Simulation summary

compound & space group & case & method & remark & electron effective mass m* [m_0] & expt. \\
\hline
TaNbV$_2$O$_{10}$ & Pm, monoclinic & - & r2SCAN+D3(BJ)-ATM & doubtful & 1.62 & - \\
GeSi2O6 & C222 & - & r2SCAN+rVV10 & - & 0.53 & - \\
Ga$_2$PCl & P$\bar{6}$m2, hexagonal & - & GLLB-SC & - & 0.55 & - \\
Al2PAs & P-4m2 & - & PBEsol+D3(BJ)+SOC & - & 0.29 & - \\
matlockite (PbFCl) & - & - & GGA-PBE & - & 0.43 & - \\
GaAl$_3$N$_4$ & P3m1, trigonal & under biaxial strain of +3% in the (0001) plane & GGA-PBEsol & - & 0.25 & - \\
KSbF6 & P42/mcm & - & WC & - & 1.14 & - \\
MoSeS & P-3m1 & +1.6% biaxial strain in the (0001) plane & LDA & doubtful: the gap is so narrow that the bands may be inverted & 0.57 & - \\
strontium titanate (SrTiO$_3$) & P4mm, tetragonal & under biaxial strain of +0.8% in the (001) plane & r²SCAN & - & 0.62 & SrTiO3 (phase not stated): electron mass = 5.1 m_e (7.5e+19 carriers per cm³, 4.2 K, density-of-states, all ellipsoids, n-type hydrogen-reduced, magnetic susceptibility) \\
Ga$_5$Al$_3$Se$_8$ & P3m1, trigonal & - & PBE+D3 & - & 0.48 & - \\
hexagonal diamond silicon & P6$_3$/mmc, hexagonal & under biaxial strain of +1% in the (10$\bar{1}$0) plane & LDA & doubtful: the gap is so narrow that the bands may be inverted & 0.27 & unstrained Si (phase not stated): electron mass = 0.19 m_e (smallest effective mass) \\
potassium nickel trifluoride (KNiF$_3$) & I4/mcm, tetragonal & - & GGA-PBEsol & not the ground state; doubtful & 1.42 & - \\
beta-NaFeO2-type magnesium silicon nitride & - & under biaxial strain of +2% in the (010) plane & r²SCAN & - & 0.35 & - \\
Ba$_4$PbTi$_5$O$_{15}$ & P4/mmm, tetragonal & uniaxially strained by -1% along [110] & GGA-PBE & - & 0.65 & - \\
AlB$_3$N$_4$ & C2/m, monoclinic & under biaxial strain of +1% in the (001) plane & r2SCAN+rVV10 & - & 0.84 & - \\
InGaO$_3$ & R$\bar{3}$, rhombohedral & +1% (0001) biaxial strain, out-of-plane dimension fixed & GGA-PBEsol & - & 0.17 & - \\
AlGa3N4 & P-43m & on the lattice of Sc3AlN4 & LAK & - & 0.14 & - \\
CaAl$_2$ZrO$_6$ & R32, rhombohedral & pressurized to 1.5 GPa & GGA-PBEsol & doubtful & 1.91 & - \\
CuNbO3 & R-3c & -2.4% uniaxial strain along [1-100] & LDA & - & 0.47 & - \\
Li2TaNbS6 & R3 & - & optB86b-vdW & - & 0.55 & - \\
Pb2ZnO3 & C2/m & on the lattice of Sn2ZnO3 & GGA-PBEsol & - & 0.35 & - \\
NaH$_2$N & I$\bar{4}$, tetragonal & pressurized to 2 GPa & optB88-vdW & - & 0.45 & - \\
ZrSi$_2$O$_6$ & C2/c, monoclinic & - & GGA-PBE & doubtful & 4.91 & - \\
LiPSe$_2$ & Cc, monoclinic & under biaxial strain of +2.4% in the (100) plane & GGA-PBE & - & 0.46 & - \\